First-principles data

We ran the Bethe-Salpeter equation (on r2SCAN's bands) on cubic Cs$_{6}$FHTe$_{2}$ [Fm-3m, no. 225] and found that its binding energy of the lowest singlet exciton by the Bethe-Salpeter equation is 0.365 eV, its total oscillator strength of the first bright exciton is 1.33 per nm³ and its height of the lowest singlet exciton above the lowest triplet is 141.5 meV.